Computed values

an O vacancy with added F near the interface of amorphous SiO2 on amorphous InGaZnO4 (model 2), 0.5 Å into the amorphous InGaZnO4 from interface 2 by HISS (remark: one site in one model; not checked against measurements) → F binding energy at fixed charge state q = +1 (free-atom reference, positive = bound) 6.94 eV
O-site N with added F close to the a-Al2O3/a-InGaZnO4 interface, in the amorphous InGaZnO4, 0.2 Å away from interface 1 by r2SCAN (remark: one site in one model; not checked against measurements) → F binding energy at fixed charge state q = 0 (free-atom reference, positive = bound) 2.77 eV, F binding energy at fixed charge state q = -1 (free-atom reference, positive = bound) 2.67 eV